DFT results

## C15 TiCo2 in Fd-3m
r²SCAN results
spin wave stiffness D: 668 meV Å²
A_exch: 15 pJ/m

## orthorhombic RuSbAs in Pmn21
HSE06 with spin–orbit coupling results
thermopower S (undoped, a direction, 300 K): 41 μV K⁻¹
thermopower S (undoped, a direction, 600 K): -14 μV K⁻¹
thermopower S (undoped, a direction, 900 K): -46 μV K⁻¹
S_b (undoped, 300 K): 214 μV K⁻¹
S_b (undoped, 600 K): 85 μV K⁻¹
S_b (undoped, 900 K): 37 μV K⁻¹

## monoclinic Sr3B2S6 in C2/c, substitutional Mn impurity at the Sr site, site 8f at 0.16 0.49 0.59, in the growth that favours it most
r2SCAN with HSE06 band edges results
formation energy E_f of the defect with charge +1 for a Fermi level at the top of the valence band: 0.69 eV
formation energy E_f of the defect with charge 0 for a Fermi level at the top of the valence band: 1.21 eV

## Ga0.25Fe0.75N in F-43m, randomly substituted solid solution
r²SCAN results
mixing energy: 45.4 meV/atom
interaction parameter Ω: 0.485 eV per shared site
net spin moment m_s: 0.00 μB/atom
departure of the cell volume from Vegard's law (positive if larger): 1.1 %